{"compound": "quaternary Heusler MnCoNiSn", "method": "GGA-PBEsol", "N(E) within ~0.2 eV of EF [states/eV per atom]": 0.878, "⟨vF⟩ [10⁵ m/s]": 3.205, "spin polarization around the Fermi energy [%]": -45.62, "maximum local spin moment [Bohr magnetons]": 3.384}
{"compound": "Ba2 Mn1 O6 Zr1", "space_group": "Fm-3m", "method": "MS-B86bl", "remark": "not the ground state", "cell volume per atom [A^3/atom]": 13.4}